Computed values

When TaTiHf4Si4 in No. 83 is calculated with r2SCAN+D3(BJ), the N(E) within ~0.4 eV of E_F is 0.564 states/eV per atom. We ran r2SCAN meta-GGA on Y3LuCo4 in No. 8 and found that its N(E) within ~0.4 eV of E_F is 1.036 states/eV per atom, its highest phonon frequency at q = 0 for the cell used in the calculation is 281.2 1/cm and its E_mix (ref. YCo and LuCo, both Cmcm) is 3.013 meV atom⁻¹. We ran vdW-DF-cx on TaZr3Ti2N6 in No. 164 and found that its N(E) within ~0.4 eV of E_F is 0.386 states/eV per atom. We ran PBEsol+SOC on ScCoFeGe2 in No. 22 and found that its N(E) within ~0.4 eV of E_F is 0.768 states/eV per atom. When Sc6In3PN2 in No. 12 is calculated with r2SCAN+D3(BJ), the N(E) within ~0.4 eV of E_F is 0.397 states/eV per atom and the E_mix (ref. Sc2InN and Sc2InP, both R-3m) is 31.48 meV atom⁻¹. When LaY2Cd3 in P-3m1 is calculated with SCAN, the N(E) within ~0.4 eV of E_F is 0.838 states/eV per atom. When Na2AgAuF4 in Pm is calculated with r2SCAN meta-GGA, the N(E) within ~0.4 eV of E_F is 0.191 states/eV per atom, the G_VRH is 19.58 GPa, the Young's modulus (Voigt–Reuss–Hill average) is 53.10 GPa, the highest phonon frequency at q = 0 for the cell used in the calculation is 373.9 1/cm, the Poisson's ratio (Voigt–Reuss–Hill average) is 0.356 and the longitudinal wave velocity of the polycrystalline aggregate is 3.675 km s⁻¹. When 4Hb-tantalum(IV) sulfide in No. 194 is calculated with vdW-DF3-opt1, the N(E) within ~0.4 eV of E_F is 0.521 states/eV per atom. When LaAl3C3 in No. 194 is calculated with DFT (PBEsol), the N(E) within ~0.4 eV of E_F is 0.225 states/eV per atom, the G_VRH is 118.5 GPa, the Young's modulus (Voigt–Reuss–Hill average) is 280.8 GPa, the elastic tensor component C11 is 292.5 GPa, the elastic tensor component C12 is 74.20 GPa and the elastic tensor component C13 is 70.77 GPa. We ran PBEsol+SOC on MnCu in P4/mmm and found that its N(E) within ~0.4 eV of E_F is 0.738 states/eV per atom, its highest spin moment of any atom is 2.923 μ_B and its largest single-atom μ_orb (magnitude) is 0.019 μ_B. We ran r2SCAN meta-GGA on Sn2Ge5C in Cmm2 and found that its N(E) within ~0.4 eV of E_F is 0.134 states/eV per atom and its highest phonon frequency at q = 0 for the cell used in the calculation is 493.9 1/cm. When Sc4ZrZn in P4/mmm is calculated with r2SCAN+SOC, the N(E) within ~0.4 eV of E_F is 1.180 states/eV per atom. When GaB2N2As in No. 156 is calculated with LAK, the N(E) within ~0.4 eV of E_F is 0.137 states/eV per atom. We ran r2SCAN meta-GGA on Y6BiO12 in No. 148 (-4.5% biaxial strain in the (11-20) plane, other dimensions held) and found that its N(E) within ~0.4 eV of E_F is 0.478 states/eV per atom, its E_strain is 67.74 meV atom⁻¹ and its ⟨σ_∥⟩ (tension positive) is -19.11 GPa. When Ba8CuAu3 in No. 12 is calculated with HSEsol+SOC, the N(E) within ~0.4 eV of E_F is 0.813 states/eV per atom. When NbTaSi in No. 139 is calculated with DFT (PBEsol), the N(E) within ~0.4 eV of E_F is 0.551 states/eV per atom and the highest phonon frequency at q = 0 for the cell used in the calculation is 391.3 1/cm. We ran HSE06 hybrid DFT on YSc3Al4Sn4 in No. 8 and found that its N(E) within ~0.4 eV of E_F is 0.332 states/eV per atom. When SiGe in Iba2 is calculated with r2SCAN meta-GGA, the N(E) within ~0.4 eV of E_F is 0.118 states/eV per atom and the highest phonon frequency at q = 0 for the cell used in the calculation is 422.7 1/cm. When Ga3AlSbP2N in No. 25 is calculated with HSE06 hybrid DFT, the N(E) within ~0.4 eV of E_F is 0.052 states/eV per atom, the G_VRH is 53.12 GPa, the Young's modulus (Voigt–Reuss–Hill average) is 132.7 GPa, the highest phonon frequency at q = 0 for the cell used in the calculation is 543.5 1/cm, the E_mix (ref. Ga3AlSb3N and Ga3AlP3N, both Pmm2) is 12.69 meV atom⁻¹ and the Poisson's ratio (Voigt–Reuss–Hill average) is 0.249. We ran SCAN+rVV10 on WVMoCr in No. 99 and found that its N(E) within ~0.4 eV of E_F is 0.548 states/eV per atom. We ran r2SCAN+rVV10 on Nb2Co3Ni3 in No. 21 and found that its N(E) within ~0.4 eV of E_F is 0.648 states/eV per atom, its degree of spin polarisation around E_F is -37.84 %, its highest spin moment of any atom is 1.489 μ_B and its E_mix (ref. NbCo3 and NbNi3, both I4/mmm) is 0.236 meV atom⁻¹. We ran r2SCAN meta-GGA on MgHgSe2 in No. 123 and found that its N(E) within ~0.4 eV of E_F is 0.216 states/eV per atom, its highest phonon frequency at q = 0 for the cell used in the calculation is 175.8 1/cm and its E_mix (ref. MgSe and HgSe, both Fm-3m) is 37.28 meV atom⁻¹. We ran r2SCAN meta-GGA on SrGaB2S2O4 in No. 2 and found that its N(E) within ~0.4 eV of E_F is 0.085 states/eV per atom and its highest phonon frequency at q = 0 for the cell used in the calculation is 1407 1/cm. When Ge2Te3 in No. 162 is calculated with BEEF-vdW, the N(E) within ~0.4 eV of E_F is 0.495 states/eV per atom.